LaPt$_2$GeSi (P4/nmm)
functional: r²SCAN
reflectance at a wavelength of 450 nm: 47 %
reflectance at a wavelength of 550 nm: 42 %
reflectance at a wavelength of 633 nm: 53 %
reflectance at a wavelength of 650 nm: 54 %